Computed values

Within r2SCAN with HSE06 band edges, Co(i) in ordered In0.25Al0.75As (P-43m, #215) (ordered alloy, at the chemical-potential limit that minimizes the defect formation energy, μ_Co = -0.17 eV referenced to the element) (remark: a lower state may be missing; the defect may not keep this charge in a larger cell; an unsure finite-size correction; not checked against measurements) is found to have a ΔEf(q = +3) with the Fermi energy at the VBM of 1.39 eV.